Calculated properties

Formula  Space group  Method  Remark  Highest optical phonon frequency at Γ [cm⁻¹]
rhombohedral Pt4Cu3  R3, No. 146  EAM (force field)  without LO-TO splitting  218